formula, space group, system, theory, remark, result
low-density amorphous InGaZnO₄ (4.75 g/cm³), -, "Ga atom (neighbours O at 1.80, 1.83 and 1.89 Å; H at 1.57 Å; nearest metal Zn at 2.72 Å; 1.57 Å from the defect) at an O vacancy holding two H (charge 0; as two H on metals; the missing O was bonded to 2 In and 1 Ga; nearest metals Ga at 1.9 Å, In at 2.3 Å, In at 2.3 Å, In at 3.5 Å and Zn at 4.0 Å)", HSE06 ΔSCF on r2SCAN geometries, not checked against measurements; a learned potential made the glass, Ga 2p core-level binding energy shift relative to the Ga average in the defect-free film -0.19 eV
amorphous form of Ga₂O₃, -, "Ga atom (with a share of the trapped electrons; neighbours O at 1.89, 1.89 and 1.92 Å; nearest metal Ga at 2.44 Å; 2.37 Å from the defect) at interstitial H (charge -1; as a hydroxyl; nearest metals Ga at 2.4 Å, Ga at 2.5 Å, Ga at 2.5 Å, Ga at 2.6 Å and Ga at 2.7 Å)", HSE06 ΔSCF on r2SCAN geometries, "not checked against measurements; a learned potential made the glass; metals trap two of the electrons, and in HSE06 such forms are almost never as stable as charge +1; includes a lasting rearrangement of the glass; without the cell's charged background, about 0.2 eV higher per unit of positive charge", Ga 2p core-level binding energy shift relative to the Ga average in the defect-free film -0.35 eV
wurtzite gallium mononitride, "P6₃mc, #186", "Ge–O defect pair (GeGa–ON), charge 0, atom: Ga with 1 O at 1.89 Å and 3 N at 1.94 to 1.95 Å, 1.9 Å from the defect", HSE06 ΔSCF on r2SCAN geometries, "such values missed their lab check, which had only other elements", Ga 2p core-level binding energy shift from the defect-free crystal 0.16 eV
amorphous In-Ga-O with In:Ga = 1:2, -, "Ga atom (with a share of the trapped electrons; neighbours O at 1.87, 1.90 and 1.97 Å; nearest metal In at 2.75 Å; 1.62 Å from the defect) at an O vacancy (charge 0; the missing O was bonded to 2 In and 1 Ga; nearest metals Ga at 1.6 Å, In at 1.9 Å, In at 2.4 Å, Ga at 3.0 Å and Ga at 3.4 Å)", HSE06 ΔSCF on r2SCAN geometries, not checked against measurements; a learned potential made the glass, Ga 2p core-level binding energy shift relative to the Ga average in the defect-free film -0.34 eV
amorphous In-Ga-Zn oxide (In:Ga:Zn = 1:2:1), -, "Ga atom (neighbours O at 1.81, 1.86 and 1.88 Å; H at 1.58 Å; nearest metal In at 3.04 Å; 1.58 Å from the defect) at an O vacancy holding one H (charge -1; as H on metal; the missing O was bonded to 1 In and 2 Ga; nearest metals Ga at 1.9 Å, In at 2.5 Å, Ga at 2.7 Å, In at 3.0 Å and In at 3.6 Å)", LAK ΔSCF on r2SCAN geometries, "not checked against measurements; a learned potential made the glass; metals trap two of the electrons, and in HSE06 such forms are almost never as stable as charge +1; includes a lasting rearrangement of the glass; without the cell's charged background, about 0.2 eV higher per unit of positive charge", Ga 2p core-level binding energy shift relative to the Ga average in the defect-free film -0.29 eV
amorphous 4:2:3 indium-gallium-zinc oxide, -, "Ga atom (with a share of the trapped electrons; neighbours O at 1.84, 1.90 and 2.01 Å; nearest metal Zn at 2.54 Å; 1.53 Å from the defect) at an O vacancy (charge 0; the missing O was bonded to 1 In, 1 Ga and 1 Zn; nearest metals Ga at 1.5 Å, Zn at 1.6 Å, In at 2.1 Å, In at 3.2 Å and In at 3.4 Å)", r2SCAN ΔSCF, not checked against measurements; a learned potential made the glass, Ga 2p core-level binding energy shift relative to the Ga average in the defect-free film -0.21 eV
amorphous In-Ga-Zn oxide (In:Ga:Zn = 4:1:1), -, "Ga atom (neighbours O at 1.85, 1.86, 1.93 and 2.24 Å; H at 1.69 Å; nearest metal In at 3.08 Å; 1.69 Å from the defect) at an O vacancy holding one H (charge +1; as H on metal; the missing O was bonded to 2 In and 2 Ga; nearest metals Ga at 1.8 Å, Ga at 2.0 Å, In at 2.3 Å, In at 2.4 Å and Ga at 3.4 Å)", LAK ΔSCF on r2SCAN geometries, "not checked against measurements; a learned potential made the glass; without the cell's charged background, about 0.2 eV higher per unit of positive charge", Ga 2p core-level binding energy shift relative to the Ga average in the defect-free film 0.54 eV
amorphous SiO2 on amorphous InGaZnO4 (model 2), -, Ga atom (bonded to 3 O at 1.80 to 1.83 Å and 1 F at 1.86 Å; bonded to the added F; 3.6 Å into the amorphous InGaZnO4 from the interface) at an O vacancy with added 2 F (charge 0; 2.9 Å into the amorphous InGaZnO4 from the interface) in a stack, PBEsol ΔSCF on HSE06 geometries, atoms' shifts narrowly missed their lab check; one small model of the interface; includes a wider rearrangement of the stack, ΔBE(Ga 2p) vs. the interior mean of defect-free amorphous InGaZnO₄ 0.25 eV; initial-state Ga 2p CLS vs. the mean line of the defect-free a-InGaZnO₄ interior 0.11 eV; final-state shift ΔEFS(Ga 2p) vs. the mean line inside a-InGaZnO₄ without the defect 0.14 eV